Computed values

- amorphous SiO₂ with 4.1 OH groups/nm², Si atom (in SiH3; bonded to 3 H, and to O of the surface) of the adsorbed product of the step O-H* + Si2H6 → O-SiH3* + SiH4, at a coverage of 0.69/nm²: PBEsol ΔSCF on r2SCAN+rVV10 geometries (remark: not checked against measurements; one small patch, and a learned potential made the glass; the surface is metastable, as it has a lower form; the product may have lower forms) Si 2p3/2 binding energy shift relative to Si bonded to 3 H and Si in gas-phase Si₂H₆ 0.64 eV